| Crystal | Case | Functional | Remark | Adsorption energy E_ads (negative = exothermic) [eV] |
|---|---|---|---|---|
| 1,2,4-triazole adsorbed on hydroxylated monoclinic HfO2(-111), with 2.3 terminal OH and 2.3 bridging OH per nm² | coverage 0.76 per nm², intact | ωB97M-V//r²SCAN+rVV10 | not checked against measurements | -1.70 |
| NH3 adsorbed on α-quartz SiO2(0001) with 9.7 geminal silanols per nm² | coverage 0.70 per nm², intact | RPA+rSE@PBEsol//r²SCAN+rVV10 | the same calculation in CCSD(T)-corrected RPA+rSE missed its lab check | -0.52 |